Computed values

Calculations on tetragonal Fe5Pb [P4/mmm] (↑↓↑↓ spin stacking of (110) planes) with r²SCAN yield a net moment of 0.00 μB per atom.